Formula, System, Theory, Remark, Result
clean InP(110) surface, "surface P atom (bonded to 3 In, and to N of the adsorbate; 0.3 Å below the adsorbate-free surface's top heavy atom) beside reacted Sn(NMe2)4 (split into C6H18N3Sn (on In) and C2H6N (on P)), coverage 0.68 per nm²", HSE06 ΔSCF on r2SCAN+rVV10 geometries, "its lab check passed, but had no case like this; other products may be lower", "P 2p3/2 core ionization energy (relative to the vacuum level of the surface with no adsorbate, calibrated using one experimental peak) 134.49 eV; E_B(P 2p3/2) − E_B(substrate P 2p3/2) 1.14 eV"
HfO2/Ge(001) interface, added P atom (bonded to 1 O at 1.69 Å and 2 Ge at 2.40 to 2.44 Å; 0.3 Å into the Ge from the interface) at a Ge dangling bond (backed by two Ge and one O) with P in place of the Ge (charge 0; 0.3 Å into the Ge from the interface) in a stack, PBEsol ΔSCF on HSE06 geometries, atoms' shifts narrowly missed their lab check; one small model of the interface; includes a wider rearrangement of the stack, "P 2p3/2 BE (vs. Ge VBM, calibrated to one measured peak) 130.37 eV"
HfO2/SiO2 on Si0.75Ge0.25(001) pseudomorphically strained to Si, added P atom (bonded to 4 Si at 2.33 to 2.37 Å; 3.2 Å into the Si0.75Ge0.25 from the Si0.75Ge0.25/SiO2 interface at the channel's upper face) at P on Si's site with added H (charge 0; 1.9 Å into the Si0.75Ge0.25 from the Si0.75Ge0.25/SiO2 interface at the channel's upper face) in a stack, r2SCAN ΔSCF on HSE06 geometries, atoms' shifts narrowly missed their lab check; one small model of the interface; the alloy is an ordered stand-in, P 2p3/2 BE referenced to the Si0.75Ge0.25 VBM (calibrated to a single experimental peak) 129.69 eV